{"formula": "LiMg2Pd", "sg": "Fm-3m", "xc": "DFT-r2SCAN", "formation energy [eV/atom]": -0.45}
{"formula": "Cu2Ni2Mo3O12", "sg": "C2/c", "xc": "r2SCAN+U", "V/N [Å³/atom]": 14.8}
{"formula": "Hf4As8O27", "sg": "P1", "xc": "derived from HSE06, and from the study of self-trapping (r2SCAN, with the carrier's self-interaction removed), with any spin-orbit correction", "calculated band gap (including any spin-orbit correction) minus the self-trapped electron level depth [eV]": 1.49}
{"formula": "Mg2VF6", "sg": "P42/mnm", "case": "(103) surface", "xc": "r2SCAN+U", "surface energy per unit area [J m-2]": 0.90}